First-principles data

reaction HI* → H* + I* on Ru(0001) precovered with 1.3 dmbd per nm², 1.59 nm² cell, dmbd: 2,3-dimethylbutadiene by r²SCAN+rVV10//rev-vdW-DF2 (remark: the same calculation in rev-vdW-DF2 missed its lab check on clean surfaces' barriers; any barrier to entering the layer is left out) -> TS energy vs. gas-phase reactant -0.67 eV
Si2N2O (space group Cmc21), B on Si's site next to N on O's site, in its lowest form at each charge by HSE (remark: the supercell may bias an open shell's anisotropy; not checked against measurements) -> ΔE_form at ε_vol = -1.5% (hydrostatic), q = +1, EF at VBM -36 meV, ΔE_form at ε_vol = +1.5% (hydrostatic), q = +1, EF at VBM 23 meV, E_form(ε_biax = -2%) − E_form(ε_biax = 0), (001) plane, q = +1, EF = EV -79 meV, E_form(ε_biax = +2%) − E_form(ε_biax = 0), (001) plane, q = +1, EF = EV -103 meV, strain-induced shift in formation energy for charge state q = +1 with EF at the valence band maximum, uniaxial stress along [100], ε = -1% -21 meV, strain-induced shift in formation energy for charge state q = +1 with EF at the valence band maximum, uniaxial stress along [100], ε = +1% 3 meV
tetragonal strontium titanium trioxide (space group #140), Zn substitutional on Ti (Zn_Ti), net spin 1 μB at charge -1 and 0 μB at charge -2 by DD-r²SCAN (remark: one charge is never the lowest (negative U); depends on the cell's size; may include a distortion of the host itself) -> configuration coordinate displacement ΔQ for the -1/-2 transition 3.68 amu^½ Å, maximum atomic displacement between charge states -1 and -2 0.26 Å
heavily B-doped diamond (Fd-3m, doping concentration 1.4 × 10²¹ cm⁻³, 0.781% of C lattice sites), periodic array of neutral dopants, at the undoped r2SCAN lattice, no spin-orbit coupling by LAK on r²SCAN geometries (remark: not checked against measurements) -> VBM shift upon doping, with host-core alignment 0.175 eV, spectral weight retained by the valence band edge 94 %, B contribution to the valence band maximum 3.3 %, EC(doped) − EC(undoped) with the host cores aligned 0.063 eV, Bloch spectral weight of the CB edge 99 %, B character of the CBM 0.4 %